Computed values

Within rev-vdW-DF2//r2SCAN+rVV10, SiHCl3/r-SnO2(110) (clean) (coverage 0.78 per nm², intact) (remark: not checked against measurements; depends on the slab's thickness; at best metastable, as a reacted form is lower in r2SCAN+rVV10) is found to have an energy of adsorption, negative when adsorption is favorable of -0.87 eV.